formula	case	theory	remark	result
reaction CoO(Cp)* → CoO* + (Cp)* on Co(0001)	-	RPBE//rev-vdW-DF2	this method puts whole depositions too far uphill	reaction energy (each species adsorbed separately) 0.97 eV
conversion of N2H4* and O* to NH2NH* and OH* on the mixed Mo–N termination of β-Mo2N(001)	-	RPBE//rev-vdW-DF2	not checked against measurements	reaction energy (each species adsorbed separately) -0.26 eV
chlorine-transfer step Cp2ScCl* + Al(CH3)3* → Cp2Sc* + Al(CH3)3Cl* on Al3Sc(111) with Al/Sc termination	-	optB88-vdW//rev-vdW-DF2	this method puts whole depositions too far uphill; an adsorbate has partly split	reaction energy (each species adsorbed separately) 0.46 eV
reaction Al(iPr-amd)(CH3)* → Al(iPr-amd)* + CH3* on Al-terminated θ-CuAl2(001)	iPr-amd: N,N'-diisopropylacetamidinate	r2SCAN+rVV10//rev-vdW-DF2	this method puts whole depositions too far uphill	reaction energy (each species adsorbed separately) 0.36 eV
methylated a-SiO2 slab modeling SiOCH, bearing 2.8 Si-CH3 groups and 1.4 OH groups per nm²	reaction O-H* + AlHMe2 → O-AlMe2* + H2 (AlHMe2 = hydridodimethylaluminium), in-plane cell area 1.45 nm²	r2SCAN+rVV10	not checked against measurements; one patch of a glass that a learned potential made; the slab may have a lower form	reaction energy (from the separated reactants to the adsorbed products) -2.00 eV; reaction energy (from the separated reactants to the separated products) -1.90 eV; desorption energy of the gaseous product 0.10 eV
surface reaction CH2CC* → CHCC* + H* on the Ni-terminated δ-Ni2Si(100) surface (axes b < a < c)	-	rev-vdW-DF2	not checked against measurements	reaction energy (each species adsorbed separately) 0.40 eV
CH3OH* → CH2OH* + H* on Mo(110) already carrying 2.7 × 10¹⁴ CH2CHCH2/cm²	slab cell with a surface area of 1.12 nm²	optB88-vdW//rev-vdW-DF2	not checked against measurements	reaction energy (each species adsorbed separately) -0.30 eV
amorphous Si3N4 film surface with NH2 and NH site densities of 4.3 and 4.3 nm⁻², respectively	reaction [C4H8O]* + Mo(PhEt)2 → [C4H8O]Mo(PhEt)* + PhEt (Mo(PhEt)2 = bis(ethylbenzene)molybdenum) at a full inhibitor layer of butanal (bound by butanal → C4H8O*; 0.9 per nm²), in-plane cell area 1.16 nm²	r2SCAN+rVV10	not checked against measurements; its edge-sharing tetrahedra may be unusually reactive; one patch of a glass that a learned potential made; the slab has a lower form	reaction energy (from the separated reactants to the adsorbed products) 0.24 eV; reaction energy (from the separated reactants to the separated products) 1.13 eV
dissociation of adsorbed CH3Br into adsorbed CH3 and an adsorbed Br atom on Al-terminated γ-TiAl(110)	-	optB88-vdW//rev-vdW-DF2	not checked against measurements	reaction energy (each species adsorbed separately) -1.30 eV
H-transfer step from adsorbed CH3C(CH2)CH3 to the Ru(10-15) surface, CH3C(CH2)CH3* → CH3C(CH2)CH2* + H*	-	r2SCAN+rVV10//rev-vdW-DF2	not checked against measurements	reaction energy (each species adsorbed separately) -0.71 eV
cyclo[CH(SiH3)CHCHCHCH](ads) → C5H5(ads) + SiH3(ads) over Si-terminated Mo3Si (110)	-	r2SCAN+rVV10//rev-vdW-DF2	not checked against measurements	reaction energy (each species adsorbed separately) -0.01 eV
CH2NCH* → CHNCH* + H* on Al/Co-terminated CoAl(110)	-	rev-vdW-DF2	not checked against measurements	reaction energy (each species adsorbed separately) 0.07 eV